DFT results

BBiCaS4 [C2/m, No. 12] by r2SCAN+rVV10 -> nearest neighbours (B–S) 1.80 Å, nearest neighbours (Bi–S) 2.55 Å, nearest neighbours (Ca–S) 2.76 Å
lanthanum tin oxide (La5Sn3O) [I4/mcm, No. 140] by r²SCAN -> nearest neighbours (La–O) 2.38 Å, nearest neighbours (La–Sn) 3.34 Å
ScAgZn2 [Fm-3m] by r²SCAN -> nearest neighbours (Ag–Zn) 2.77 Å, nearest neighbours (Sc–Zn) 2.77 Å
AsNOU2 [P3m1, No. 156] by r²SCAN -> nearest neighbours (U–N) 2.26 Å, nearest neighbours (U–O) 2.32 Å, nearest neighbours (U–As) 2.96 Å
K2Ti3Cl9 [P-1] by r2SCAN+U+rVV10 -> nearest neighbours (Ti–Cl) 2.36 Å, nearest neighbours (K–Cl) 3.00 Å
tantalum copper nitride (Ta3Cu3N) [Fd-3m, No. 227] by r²SCAN -> nearest neighbours (Ta–N) 2.12 Å, nearest neighbours (Cu–Cu) 2.46 Å
potassium sodium thallium bromide (K3NaTl4Br8) [R-3m, No. 166] by r2SCAN+rVV10 -> nearest neighbours (Na–Br) 3.10 Å, nearest neighbours (K–Br) 3.22 Å, nearest neighbours (Tl–Br) 3.29 Å
Co2Ni8Ir intermetallic [C2/m, No. 12] by r²SCAN -> nearest neighbours (Co–Ni) 2.44 Å, nearest neighbours (Ni–Ni) 2.45 Å, nearest neighbours (Ni–Ir) 2.50 Å
strontium copper phosphide (SrCu3P2) [C2/m, No. 12] by r²SCAN -> nearest neighbours (Cu–P) 2.33 Å, nearest neighbours (Sr–P) 3.09 Å
Ni3Au5 [Cmmm] by r²SCAN -> nearest neighbours (Ni–Au) 2.61 Å, nearest neighbours (Au–Au) 2.75 Å
CaMgGa4 intermetallic [Immm, No. 71] by r²SCAN -> nearest neighbours (Ga–Ga) 2.61 Å, nearest neighbours (Mg–Ga) 2.87 Å, nearest neighbours (Ca–Ga) 3.00 Å
potassium copper cobalt fluoride (K2CuCoF6) [P4/mmm, No. 123] by r2SCAN+U -> nearest neighbours (Cu–F) 1.96 Å, nearest neighbours (Co–F) 2.03 Å, nearest neighbours (K–F) 2.81 Å
Li3Ag3P2S8 [P1] by r²SCAN -> nearest neighbours (P–S) 2.05 Å, nearest neighbours (Li–S) 2.40 Å, nearest neighbours (Ag–S) 2.50 Å
Sc2HfZn5 intermetallic [I4/mmm, No. 139] by r²SCAN -> nearest neighbours (Hf–Zn) 2.74 Å, nearest neighbours (Zn–Zn) 2.74 Å, nearest neighbours (Sc–Zn) 2.80 Å
yttrium zinc silicide (Y3Zn4Si4) [Immm, No. 71] by r²SCAN -> nearest neighbours (Si–Si) 2.32 Å, nearest neighbours (Zn–Si) 2.33 Å, nearest neighbours (Y–Zn) 3.06 Å, nearest neighbours (Y–Si) 3.09 Å
yttrium cobalt germanide (Y2CoGe4) [Amm2, No. 38] by r²SCAN -> nearest neighbours (Co–Ge) 2.28 Å, nearest neighbours (Ge–Ge) 2.58 Å, nearest neighbours (Y–Ge) 2.99 Å
PdZnInGa intermetallic [I4mm, No. 107] by r²SCAN -> nearest neighbours (Pd–Ga) 2.60 Å, nearest neighbours (Pd–Zn) 2.66 Å, nearest neighbours (In–Ga) 2.70 Å
Sr3LaCd4 [P4/mmm] by r²SCAN -> nearest neighbours (La–Cd) 3.40 Å, nearest neighbours (Sr–Cd) 3.48 Å
Sr6AgAu5 intermetallic [Cmmm, No. 65] by r²SCAN -> nearest neighbours (Sr–Au) 3.27 Å, nearest neighbours (Sr–Ag) 3.33 Å
YScAl intermetallic [P-62m, No. 189] by r²SCAN -> nearest neighbours (Sc–Al) 2.88 Å, nearest neighbours (Y–Al) 3.17 Å
strontium phosphide (Sr4P3) [I-43d, No. 220] by r2SCAN+rVV10 -> nearest neighbours (Sr–P) 3.06 Å
CaTaIr [P4/nmm] by r²SCAN -> nearest neighbours (Ta–Ir) 2.56 Å, nearest neighbours (Ca–Ir) 3.23 Å
Pd8In2Ge [Immm] by r²SCAN -> nearest neighbours (Pd–Ge) 2.41 Å, nearest neighbours (Pd–In) 2.73 Å, nearest neighbours (Pd–Pd) 2.77 Å
ScPd7Ga2 intermetallic [I4/mmm, No. 139] by r²SCAN -> nearest neighbours (Pd–Ga) 2.50 Å, nearest neighbours (Pd–Pd) 2.81 Å, nearest neighbours (Sc–Pd) 2.81 Å
GeI2O6F2 [P21] by r2SCAN+rVV10 -> nearest neighbours (Ge–F) 1.79 Å, nearest neighbours (I–O) 1.81 Å
magnesium indium tin bromide (MgIn2SnBr6) [R3, No. 146] by r2SCAN+rVV10 -> nearest neighbours (Mg–Br) 2.65 Å, nearest neighbours (Sn–Br) 2.93 Å, nearest neighbours (In–Br) 3.27 Å
TiRhGa3 intermetallic [Pm-3m, No. 221] by r²SCAN -> nearest neighbours (Rh–Ga) 2.56 Å, nearest neighbours (Ga–Ga) 2.73 Å, nearest neighbours (Ti–Ga) 2.75 Å
cesium silver technetium chloride (CsAgTcCl6) [P-31c, No. 163] by r2SCAN+rVV10 -> nearest neighbours (Tc–Cl) 2.36 Å, nearest neighbours (Ag–Cl) 2.73 Å, nearest neighbours (Cs–Cl) 3.41 Å
Ba2O17P6 [P2_1/c, No. 14] by r²SCAN -> nearest neighbours (P–O) 1.46 Å, nearest neighbours (Ba–O) 2.56 Å
sodium scandium chromium selenide (Na4Sc3CrSe8) [R-3m, No. 166] by r²SCAN -> nearest neighbours (Cr–Se) 2.62 Å, nearest neighbours (Sc–Se) 2.71 Å, nearest neighbours (Na–Se) 2.95 Å
HfCoSi [P4/nmm] by r²SCAN -> nearest neighbours (Co–Si) 2.31 Å, nearest neighbours (Hf–Si) 2.72 Å
ZrTiFe2 intermetallic [P4/mmm, No. 123] by r²SCAN -> nearest neighbours (Ti–Fe) 2.64 Å, nearest neighbours (Zr–Fe) 2.77 Å